[r²SCAN+rVV10] monoclinic VSb3S6 (space group P21/m, #11): volume = 23.3 Å³/atom
[r²SCAN+rVV10] klockmannite CuSe (space group P63/mmc, #194): net moment = 0.00 μB/atom
[r²SCAN+rVV10] monoclinic TiRhYO5 (space group P21/c, #14): net moment = 0.00 μB/atom
[r2SCAN] cubic AlTaOs2 (space group Fm-3m, #225): volume = 14.8 Å³/atom
[r²SCAN+rVV10] tetragonal SnBaTl8Te6 (space group I4/m, #87): density = 8.23 g/cm³, energy above competing phases = 2 meV/atom, cohesive energy = 3.03 eV/atom
[r²SCAN+U] orthorhombic Mn3SrO4 (space group Pmmm, #47): calculated band gap = 1.47 eV
[r2SCAN] (001) B31 NiSi surface, spin-unpolarized: work function = 4.51 eV; vs measured: NiSi (Pnma): work function 4.82 eV
[vdW-DF3-opt2] trigonal Al2MgSbAsSe4 (space group P3m1, #156): volume = 25.6 Å³/atom